Simulation summary

r2SCAN meta-GGA predicts that ZnIn2Ba3 in P4/mmm, tetragonal has a ρ_calc of 5.271 g/cm^3, a mean nearest-neighbour distance of 3.619 Å and a mean distance d_avg of the 14 nearest atoms from the In site of 3.916 Å.